Simulation summary

Task: estimate the rev-vdW-DF2//r2SCAN+rVV10 result for HBr-adsorbed anatase TiO2(101) (2.6 HBr/nm², initially bare) (surface area of 1.16 nm² per cell).
Answer: shift of the vacuum level from the unmodified surface (against the potential deep in the slab) 0.53 eV